DFT results

compound; system; theory; remark; isotropic ¹¹B hyperfine coupling constant [MHz]; b(¹¹B) (A∥ = a + 2b) [MHz]
hexagonal BN; Mg_B, at the measured lattice, charge 0, spin 1/2, about C1 symmetry, nucleus: B with 3 N at 1.39 to 1.47 Å, 3.02 Å from the atom with the most spin; r2SCAN on HSE06 geometries; in a test radical the isotropic part was over 25% off the all-electron value; -8.04; 1.25